Computed values

Task: estimate the PBEsol on HSE06 geometries result for a Ga vacancy complexed with Sn substituting for Ga in AsGa (charge -1, spin 1/2, about C1 symmetry, nucleus: As with 4 Ga at 2.45 to 2.48 Å, 4.07 Å from the atom with the most spin, the lower in isotropic coupling's size of 2 such) (remark: probably depends on the cell's size; sensitive to the k-mesh; the isotropic part lacks core polarization; in a test radical the isotropic part was over 25% off the all-electron value).
Answer: ⁷⁵As isotropic hyperfine coupling constant a_iso 14.9 MHz and axial component T of the As-75 hyperfine tensor (A∥ = a_iso + 2T) 13.0 MHz